ordered AlAs0.5Sb0.5 (P3m1, No. 156)
functional: PBE+D3
bulk modulus B0: 59 GPa

Ni3Pt2Ru3 (P4mm, No. 99)
functional: PET-OMat-S (machine-learned potential)
bulk modulus B0: 239 GPa

GaSb2Tl (P-4m2, No. 115)
functional: DFT (r2SCAN)
bulk modulus B0: 43 GPa

Ni3Sn2In2 (C2/m)
functional: PET-OMat-S (machine-learned potential)
bulk modulus B0: 92 GPa

NiPd (Fd-3m, No. 227)
functional: EAM (force field)
bulk modulus B0: 155 GPa

Al3In5N4P4 (P3m1, No. 156)
functional: PET-OMAD-S+D3(BJ) (machine-learned potential)
bulk modulus B0: 101 GPa

CoIr2Ru3 (C2/m, No. 12)
functional: PET-OMat-S (machine-learned potential)
bulk modulus B0: 275 GPa

Fe2NiPt (R3m, No. 160)
functional: MACE-MPA-0 (machine-learned potential)
bulk modulus B0: 171 GPa

GeMgO3 ilmenite, constrained to the MgTiO3 lattice
functional: DFT (LDA)
bulk modulus B0: 157 GPa
experiment: unstrained GeMgO3 (ilmenite, R-3): bulk modulus = 195 GPa (diamond-anvil powder XRD)

CoFe5Mn (Cm, No. 8)
functional: MEAM (force field)
bulk modulus B0: 175 GPa

C4Mo3Ta (Pm-3m, No. 221), constrained to the TaV3C4 lattice
functional: MACE-MPA-0 (machine-learned potential)
bulk modulus B0: 506 GPa

AlCuO6Ti2 (R3, No. 146)
functional: MACE-MPA-0 (machine-learned potential)
bulk modulus B0: 189 GPa

rock-salt AsSn
functional: PET-OMAD-S (machine-learned potential)
bulk modulus B0: 69 GPa

CSi5N8 (I-4)
functional: GFN1-xTB (tight binding)
bulk modulus B0: 241 GPa

SSeSn2Te2 (C2/m, No. 12)
functional: SevenNet-0 (machine-learned potential)
bulk modulus B0: 21 GPa

BiLi2O6P (R3, No. 146)
functional: MACE-MPA-0 (machine-learned potential)
bulk modulus B0: 61 GPa

CoFe3Ni8 (Pmmm, No. 47)
functional: MACE-MPA-0 (machine-learned potential)
bulk modulus B0: 206 GPa

InO3Ti (Pm-3m, No. 221)
functional: MACE-MPA-0 (machine-learned potential)
bulk modulus B0: 215 GPa

In3PSb2 (P3m1)
functional: DFT (PBEsol)
bulk modulus B0: 48 GPa

CaMg4O5 (Immm, No. 71)
functional: DFT (LDA)
bulk modulus B0: 160 GPa

Na3Fe3GeO8 (P2/m)
functional: SevenNet-l3i5 (machine-learned potential)
bulk modulus B0: 100 GPa

MgO
functional: DFT (LDA)
bulk modulus B0: 173 GPa
experiment: bulk modulus = 163 GPa (300 K, adiabatic)

ordered Mg0.5Zn0.5Se (P4/mmm, No. 123)
functional: SevenNet-0 (machine-learned potential)
bulk modulus B0: 67 GPa

AlCuTi (P3m1, No. 156)
functional: EAM (force field)
bulk modulus B0: 89 GPa

Ba2O6SnZr (P4/mmm, No. 123)
functional: DFT (PBE)
bulk modulus B0: 143 GPa

C2SiTi (P3m1, No. 156)
functional: DFT (LDA)
bulk modulus B0: 200 GPa

CoCuRu (P3m1, No. 156)
functional: MACE-MPA-0 (machine-learned potential)
bulk modulus B0: 195 GPa

PbGe3 (P-4m2), on the lattice of SnGe3
functional: SevenNet-l3i5 (machine-learned potential)
bulk modulus B0: 71 GPa

Fe3CoPt4 (C2/m)
functional: PET-OMat-S (machine-learned potential)
bulk modulus B0: 189 GPa

SiZr (Fm-3m, No. 225)
functional: PW91
bulk modulus B0: 115 GPa

Rh
functional: SevenNet-0 (machine-learned potential)
bulk modulus B0: 253 GPa
experiment: bulk modulus = 282 GPa (fcc)

NTi
functional: DFT (LDA)
bulk modulus B0: 326 GPa
experiment: bulk modulus = 277 GPa